DFT results

PBE+D3(BJ) gives neutral v_Pt in 1T-platinum ditelluride (27-atom cell, Te-rich growth conditions) (remark: doubtful) an E_form of 0.8 eV.
DFT (PBEsol) gives neutral v_As (site 3 of 3) in Ga₂AlAs₃ (#115) (24-atom supercell, referenced to the pure elements) an E_form of 2.8 eV.
LAK gives a neutral Al vacancy (site 2 of 2) in GaAl2Sb3 (P3m1) (24-atom cell, from the pure elements) (remark: doubtful: it includes the strain energy of another functional's geometry) an E_form of 2.4 eV.
As measured, Fe (bcc, Im-3m) has a vacancy formation energy of 1.54 eV (paramagnetic). DFT (PBEsol) predicts that neutral v_Fe in iron (#225) (27-atom supercell, referenced to the pure elements) (remark: doubtful) has an E_form of 2.3 eV.
LAK predicts that a neutral O interstitial in WC-type NbN (P-6m2) (36-atom cell, Nb-rich) (remark: doubtful: it includes the strain energy of another functional's geometry) has an E_form of 1.4 eV.
DFT (PBEsol) predicts that a neutral Sb vacancy (site 2 of 3) in a sheet of BiSb3SeTe5 (20-atom cell, from the pure elements) (remark: doubtful) has an E_form of 1.7 eV.
DFT (PBEsol) predicts that neutral S_Se (site 1 of 3) in Zn₆S₂Se₃Te (#156) (36-atom supercell, referenced to the pure elements) has an E_form of -0.3 eV.
DFT (PBEsol) predicts that a neutral In-on-Sc antisite in ScInN2 (I41/amd) (32-atom cell, from the pure elements) has an E_form of 4.4 eV.
PET-OMat-S (machine-learned potential) gives neutral v_Si in LaNiSi (#109) (30-atom supercell, referenced to the pure elements) an E_form of 2.1 eV.
DFT (PBEsol) predicts that neutral v_Li (site 2 of 2) in lithium peroxide (#189) (36-atom cell, Li-rich growth conditions) has an E_form of 3.3 eV.
DFT-LDA predicts that neutral v_Se (next to 2 Bi and 1 Sb) in a sheet of BiSbSe₂Te (20-atom supercell, referenced to the pure elements) has an E_form of 1.3 eV.
r2SCAN meta-GGA predicts that a neutral Ga-on-P antisite (next to 3 Al and 1 Ga) in GaAlP2 (R3m) (28-atom cell, from the pure elements) (remark: doubtful: it includes the strain energy of another functional's geometry) has an E_form of 3.8 eV.
DFT (PBEsol) gives a neutral Hf vacancy (next to 4 S and 2 Se) in a sheet of HfSSe (27-atom cell, from the pure elements) (remark: doubtful) an E_form of 6.6 eV.
PBE+D3(BJ) gives neutral v_O in AuCuO (#67) (24-atom supercell, referenced to the pure elements) an E_form of 0.6 eV.
PET-OMAD-S (machine-learned potential) gives neutral v_S in dihafnium sulfide (#194) (24-atom cell, S-rich growth conditions) an E_form of 4.3 eV.
PET-OMAD-S (machine-learned potential) gives neutral v_Te (4-fold site) in AuAgTe₄ (#13) (24-atom supercell, referenced to the pure elements) an E_form of 1.0 eV.
r2SCAN meta-GGA predicts that neutral Se_As (6-fold site) in a sheet of arsenic selenide (30-atom cell, As-rich growth conditions) (remark: doubtful: it includes the strain energy of another functional's geometry) has an E_form of 1.5 eV.
LAK gives neutral v_Hf in hafnium trialuminide (#12) (32-atom cell, Al-rich growth conditions) (remark: doubtful: it includes the strain energy of another functional's geometry) an E_form of 0.5 eV.
r2SCAN meta-GGA gives a neutral Te-on-Cd antisite (site 3 of 8) in Cd8S4Se3Te (Pm) (32-atom cell, from the pure elements) (remark: doubtful: it includes the strain energy of another functional's geometry) an E_form of 3.1 eV.
DFT (PBEsol) predicts that neutral Al_Ru in RuCoAl₂ (#123) (32-atom supercell, referenced to the pure elements) has an E_form of 0.5 eV.
MACE-MPA-0 (machine-learned potential) predicts that a neutral He interstitial in Ba2SrP2O8 (R-3m) (26-atom cell, from the pure elements) has an E_form of 0.4 eV.
r2SCAN meta-GGA predicts that a neutral Zr vacancy (8-fold site) in HfZr3O8 (I-42m) (24-atom cell, from the pure elements) has an E_form of 18.6 eV.
MACE-MPA-0 (machine-learned potential) gives neutral In_Sb (site 3 of 4) in In₅AlSb₆ (#25) (24-atom supercell, referenced to the pure elements) an E_form of 0.9 eV.
DFT (PBEsol) gives neutral v_N (site 1 of 8) in Al₂InGa₉N₁₂ (#8) (24-atom supercell, referenced to the pure elements) an E_form of 3.7 eV.
DFT (PBEsol) gives neutral v_Sc (site 4 of 5) in Sc₅InAlN₇ (#8) (28-atom supercell, referenced to the pure elements) an E_form of 9.4 eV.
LAK gives neutral Hᵢ in L12 Ag₃In (32-atom cell, In-rich growth conditions) (remark: doubtful: it includes the strain energy of another functional's geometry) an E_form of 1.2 eV.
PET-OMat-S (machine-learned potential) gives a neutral Li interstitial in Li2TaNbO6 (R3) (40-atom cell, from the pure elements) an E_form of -1.3 eV.
DFT (PBEsol) gives neutral Ga_Al in ordered Ga₀.₂Al₀.₈As (#82) (30-atom supercell, referenced to the pure elements) an E_form of 0.3 eV.
PET-OMat-S (machine-learned potential) gives neutral v_Ga (6-fold site) in ordered MgGa₁.₅Al₀.₅O₄ (#44) (28-atom supercell, referenced to the pure elements) an E_form of 8.5 eV.
DFT (PBEsol) predicts that a neutral Zn vacancy in Cu7Zn (P2/m) (32-atom cell, Zn-rich) has an E_form of 1.3 eV.
optB88-vdW gives neutral Bᵢ in rutile iridium dioxide (24-atom cell, Ir-rich growth conditions) (remark: doubtful: it includes the strain energy of another functional's geometry) an E_form of 0.7 eV.
r2SCAN meta-GGA gives a neutral Si vacancy (site 10 of 10) in SnGeSi14 (Cm) (32-atom cell, from the pure elements) (remark: doubtful: it includes the strain energy of another functional's geometry) an E_form of 2.2 eV.